{"compound": "YAgS2", "space_group": "No. 109", "method": "r²SCAN+rVV10", "magnetic moment [μB per atom]": 0.00}